r2SCAN gives nickelphosphide (Ni3P) a bulk resistivity times mean free path along the axis where the product is largest of 26.9 ×10⁻¹⁶ Ω m². r2SCAN predicts that Zr2Pd2CuAgIn2 [No. 115] has a bulk resistivity times mean free path along the axis where the product is largest of 20.9 ×10⁻¹⁶ Ω m². r2SCAN gives MgCo2B2 [No. 70] a bulk resistivity times mean free path along the axis where the product is largest of 172 ×10⁻¹⁶ Ω m². r2SCAN gives Ta4NbMn [No. 123] a bulk resistivity times mean free path along the axis where the product is largest of 19.7 ×10⁻¹⁶ Ω m². r2SCAN predicts that TiMo2B2 [P4/mbm] has a bulk resistivity times mean free path along the axis where the product is largest of 26.0 ×10⁻¹⁶ Ω m². r2SCAN predicts that Sc3MgPt2 [No. 123] has a bulk resistivity times mean free path along the axis where the product is largest of 25.2 ×10⁻¹⁶ Ω m². r2SCAN gives Sc2CuZn [No. 123] a bulk resistivity times mean free path along the axis where the product is largest of 13.2 ×10⁻¹⁶ Ω m². r2SCAN gives MnGeO [No. 1] a bulk resistivity times mean free path along the axis where the product is largest of 186 ×10⁻¹⁶ Ω m².